First-principles data

Q: What does hybrid DFT (HSE06) give for Li4Ni3SnO8 [C2/m]?
A: The largest unsigned sphere-projected magnetic moment among nickel sites is 1.70 Bohr magnetons and the largest unsigned sphere-projected magnetic moment among oxygen sites is 0.16 Bohr magnetons.

Q: What does DFT (r2SCAN) give for Ba3Bi2O7 [I4/mmm]?
A: The reflectance at a wavelength of 450 nm is 15 %, the reflectance at a wavelength of 550 nm is 9 %, the reflectance at a wavelength of 633 nm is 4 % and the reflectance at a wavelength of 650 nm is 3 %.

Q: What does DFT (r2SCAN) give for Zr5Ga2Si [I4/mcm, tetragonal]?
A: The magnetisation μ_0M is 0.25 T and the spin polarization of the density of states at the Fermi level is -35 %.

Task: estimate the DFT (r2SCAN) result for KIrTeO6 [Imma, orthorhombic].
Answer: mean net atomic charge of K from Bader analysis 0.92 e, mean net atomic charge of Ir from Bader analysis 2.16 e, mean net atomic charge of Te from Bader analysis 3.44 e and mean net atomic charge of O from Bader analysis -1.08 e

Q: What does DFT (r2SCAN) give for Ti5TaIn2 [I4/mmm, tetragonal]?
A: The modulus of rigidity is 52.8 GPa, the E is 137 GPa, the Poisson coefficient is 0.30, the density ρ is 7.37 g cm⁻³, the bulk modulus of elasticity is 112 GPa and the universal anisotropic index is 1.5.

Task: estimate the r2SCAN+U result for Na2NiSi4O10 [P-1].
Answer: d_NN(Si–O) 1.57 Å, d_NN(Ni–O) 2.01 Å and d_NN(Na–O) 2.32 Å

Task: estimate the DFT (r2SCAN) result for Mg2AgSn2 [Cmmm, orthorhombic].
Answer: volume per atom 22.3 Å^3/atom

Task: estimate the DFT (r2SCAN) result for MgPt8In2 [Immm, orthorhombic].
Answer: electronic density of states N(E_F) with SO coupling 0.68 per eV per atom